Simulation summary

Task: estimate the r2SCAN+rVV10 result for Hf3SiO8 [P-43m, no. 215].
Answer: density 9.26 g/cm³, energy above competing phases 59 meV/atom and cohesive energy 7.60 eV/atom

Task: estimate the HSE06, as a correction to r2SCAN+rVV10 result for Hg5Br2(20-1) surface [C2/c, no. 15].
Answer: ionisation energy by HSE06 5.29 eV and electron affinity by HSE06 4.31 eV